First-principles data

orthorhombic La3Rh6Co2B6 [Fmmm, orthorhombic] by GGA-PBE → magnetic moment 0.00 Bohr magnetons per atom
hexagonal FeWN2 [P-6m2, hexagonal] by WC → magnetic moment 0.00 Bohr magnetons per atom